Computed values

CrPSe3 [Pnma] by r2SCAN+rVV10 => formation energy -0.41 eV atom⁻¹